Crystal	Symmetry	Case	Theory	Remark	Result
Ga4TeSeS2	-	sheet, -0.75% uniaxial strain along a shortest lattice vector	CHGNet 0.3.0 (machine-learned potential)	-	elastic strain energy 0.167 meV atom⁻¹; 2D uniaxial stress σ (positive in tension) -0.240 N/m
VCdBr4	C2/m	spins 120° spiral	rVV10	-	maximum local spin moment 2.468 μ_B; ΔE vs. the state converged from a ferromagnetic initial guess -7.028 meV per V atom
Ag3MnF7	Cm	-	PBEsol+DMFT	-	largest persistent d-electron local moment in the paramagnet 2.956 μ_B; maximum instantaneous local moment of a d shell 3.068 μ_B
LaPt2Ga	P6_3/mmc	-	DFT-LDA	doubtful	mean density of states in a window of roughly ±0.2 eV centred on EF 0.482 states/eV per atom
Pb2GeBr6	R-3m	-	DFT-LDA	doubtful	directionally averaged hole effective mass (harmonic mean) 0.885 m0
Nb10Cr	C2/m	-	MACE-MPA-0 (machine-learned potential)	-	shear modulus (VRH average) 24.87 GPa; isotropic Young's modulus in the Voigt–Reuss–Hill (VRH) scheme 71.34 GPa; Poisson's ratio from the Hill-averaged bulk and shear moduli 0.434; aggregate compressional wave velocity VP 5.036 km s⁻¹; vt (polycrystal) 1.718 km s⁻¹; θD^el 223.8 K
Sc2Ir2Zn	Immm	-	r2SCAN meta-GGA	-	calculated Eg 0.00 eV
GeSeTe	-	ultrathin sheet, -0.5% biaxial strain in its plane	SevenNet-0 (machine-learned potential)	without LO-TO splitting	ω_max(Γ) 218 cm-1
Mg2ScNi9	R-3m	+1% biaxial strain in the (0001) plane	GGA-PBEsol	-	mean density of states in a window of roughly ±0.4 eV centred on EF 1.065 states/eV per atom; spin polarization near the Fermi level -14.14 %; maximum local spin moment 0.196 μ_B; elastic strain energy 2.019 meV atom⁻¹; mean in-plane stress σ∥ (positive = tensile) 2.939 GPa
NiAs-type AlP	P63/mmc	-2.25% biaxial strain in the (11-20) plane	GGA-PBEsol	-	mean density of states in a window of roughly ±0.2 eV centred on EF 0.151 states/eV per atom; Fermi velocity averaged over the Fermi surface 6.272 10⁵ m/s; elastic strain energy 10.58 meV atom⁻¹; mean in-plane stress σ∥ (positive = tensile) -4.805 GPa
Hf3GeO8	Cmmm	-	r2SCAN meta-GGA	-	calculated Eg 1.89 eV
RuPt4NiGe4	Amm2	-	GGA-PBEsol	-	mean atomic volume 15.2 Å^3/atom
AgInSe2 (silver indium selenide)	Imma	-	PET-MAD-S 1.6 (machine-learned potential)	-	frequency of the highest optical mode at Γ in the computed cell 183.4 cm-1; relative energy E_rel (reference: R-3m ordering) 50.16 meV atom⁻¹
CTe2 (carbon ditelluride)	Pbcn	+0.8% biaxial strain in the (001) plane	rVV10	-	mean atomic volume 34.0 Å^3/atom
YScCO	R-3m	-	r2SCAN meta-GGA	-	CBM effective mass 0.49 m0
Mo2Ni3Au3	Pmmn	-	EAM (force field)	doubtful: it relaxed to a cell whose proportions differ from the given one's by over 8%	bulk modulus K 146 GPa